Simulation summary

| compound | symmetry | theory | remark | ΔE_f [eV per atom] |
|---|---|---|---|---|
| cubic H6 Ir1 K2 Na1 | Fm-3m | DFT (PBEsol) | - | -0.4 |
| anti-Ruddlesden-Popper Sr4Sb2O | - | DFT (PBEsol) | - | -1.6 |
| tetragonal Ge2 Pd2 Y1 | I4/mmm | PET-OMAD-S (machine-learned potential) | - | -0.9 |
| A15 Ta3Au | Pm-3n | SevenNet-l3i5 (machine-learned potential) | - | 0.0 |
| orthorhombic Mo1 Rh1 W6 | Cmmm | PET-MAD-S 1.6 (machine-learned potential) | - | 0.0 |
| SrMgAg | P4/nmm | hybrid DFT (HSE06) | - | -0.2 |
| tetragonal Cd2 Ga1 Na1 S4 | I-42m | rVV10 | doubtful: it includes the strain energy of another functional's geometry | -0.9 |
| rhombohedral As2 C1 Sr1 | R-3m | DFT (r2SCAN) | - | 0.0 |
| triclinic Be2 O3 S3 Sc1 W1 | P1 | hybrid DFT (HSE06) | - | -1.7 |
| trigonal Bi2 Ca1 Mn2 | P-3m1 | SCAN | not the ground state; doubtful: it includes the strain energy of another functional's geometry | -0.3 |
| trigonal Al1 F4 Ga3 S4 | P3m1 | PBEsol+D3 | - | -1.7 |
| tetragonal Ge1 Nb4 Sc4 Sn3 | I4mm | vdW-DF3-opt1 | - | -0.5 |
| tetragonal Ir1 La1 Si1 | P4/nmm | PET-OMat-S (machine-learned potential) | - | -0.9 |
| tetragonal As1 Pd5 Zr1 | P4/mmm | OFR2 | - | -0.6 |
| orthorhombic C1 Si1 W2 | Pmm2 | DFT (PBEsol) | - | 0.1 |
| trigonal Cr1 Se2 Ti1 | P-31m | DFT-LDA | doubtful: it includes the strain energy of another functional's geometry | -0.6 |
| rhombohedral Ir1 Na1 S1 Se1 | R3m | MS-PBEl | - | -0.4 |
| trigonal C3 Ta4 Zr2 | P3m1 | DFT (PBEsol) | - | -0.6 |
| rhombohedral Mo1 S4 Sn1 | R3m | HSE06+D3(BJ) | - | -0.6 |
| tetragonal Ag3 Ca1 Si1 | I4mm | DFT (PBEsol) | - | -0.2 |
| rhombohedral N2 Ta1 Y1 | R-3m | SG4 | - | -1.5 |
| Zn2Si | Fm-3m | PET-MAD-S 1.6 (machine-learned potential) | - | 0.1 |
| tetragonal As1 Cs1 P2 Zn4 | P4/mmm | DFT (PBEsol) | - | -0.3 |
| tetragonal Ca3 N2 O1 Zn1 | P4/mmm | DFT (PBEsol) | - | -1.4 |
| WGe2 | P6222 | hybrid DFT (HSE06) | - | 0.2 |
| tetragonal Rh1 Si2 Ti2 | P4/mbm | optB88-vdW | - | -0.8 |
| tetragonal Ag1 Pd1 Sc1 | I4mm | SCAN | - | -0.7 |
| Mg3Ir2PtIn3 | P-62m | SevenNet-l3i5 (machine-learned potential) | - | -0.4 |
| W2ZrTiN4 | P3m1 | SCAN | doubtful: it includes the strain energy of another functional's geometry | -0.9 |
| Nb2CSi | P63/mmc | hybrid DFT (HSE06) | - | -0.7 |
| Nb5RuCN5 | P3m1 | PET-OMat-S (machine-learned potential) | - | -0.7 |
| Cd2SnSiBi4 | I-4 | DFT-LDA | doubtful: it includes the strain energy of another functional's geometry | 0.2 |